DFT results

Crystal, Space group, Method, Incompressibility [GPa]
W2BeB, Amm2, r2SCAN, 313
O₄S₃Y₄, #38, r2SCAN, 102